Computed values

DFT (r2SCAN) run on ordered CoGa₀.₈Al₀.₂ in P4/mmm finished: Co–Ga nearest-neighbor distance = 2.46 Å, Co–Al nearest-neighbor distance = 2.47 Å
DFT (r2SCAN) run on Sc₄CNS₂ in P2/m finished: average volume per atom = 14.7 Å³ per atom
DFT (r2SCAN) run on In₄NiLa in Cmcm finished: Re ε_r at 633 nm wavelength = -7.0, imaginary part of the relative permittivity at 633 nm = 23
DFT (r2SCAN) run on AlCu₈ in I4/mmm finished: principal EFG component V_zz at the Al site = 0.21 ×10²¹ V/m², Al-site field-gradient asymmetry parameter = 0.00, Al NQCC (absolute value) = 0.748 MHz, max. NQR freq. (Al) = 0.224 MHz
DFT (r2SCAN) run on Co₂MgLa₅ in Immm finished: formation energy from the elements = 0.04 eV/atom
DFT (r2SCAN) run on CaNbB₂O₆ in R-3 finished: formation energy from the elements = -2.84 eV/atom
r2SCAN+rVV10 run on CrV3S8 in P-6m2 finished: Cr 3d orbital occupancy per atom = 5.1, E_F-referenced center of mass of the occupied Cr 3d partial DOS = -2.78 eV, V 3d orbital occupancy per atom = 3.8, E_F-referenced center of mass of the occupied V 3d partial DOS = -2.82 eV, S 3p orbital occupancy per atom = 4.4, E_F-referenced center of mass of the occupied S 3p partial DOS = -3.53 eV
r2SCAN+rVV10 run on ZrSc₄Sb₅ in Immm finished: N(E_F) with SOC = 0.26 per eV per atom